MnFe (P-3m1, #164), (10-10) facet, film thickness 4.2 Å
functional: PBEsol
remark: doubtful
calculated energy band gap: 0.0 eV

Pt₅Al (C2/m, #12), (100) facet, film thickness 11.5 Å
functional: PBEsol
calculated energy band gap: 0.0 eV

Au₃Zn₂Cu₆ (C2/m, #12)
functional: HSE06
calculated energy band gap: 0.0 eV

CdTe (Pbca, #61), (010) facet, film thickness 18.4 Å
functional: HSE06
calculated energy band gap: 2.0 eV
measured: bulk CdTe (phase not stated): band gap = 1.5 eV (bulk crystal)

V4Au2CN (P-3m1), (10-10) surface, 7.6 Å film
functional: HSE06
calculated energy band gap: 0.0 eV

ZnTeO₃ (Pnma, #62)
functional: PBE0
calculated energy band gap: 5.2 eV

NbRh₅ (Cmmm, #65), (100) facet, film thickness 7.7 Å
functional: HISS
calculated energy band gap: 0.0 eV

NiPdCuSn (F-43m)
functional: PBEsol
calculated energy band gap: 0.0 eV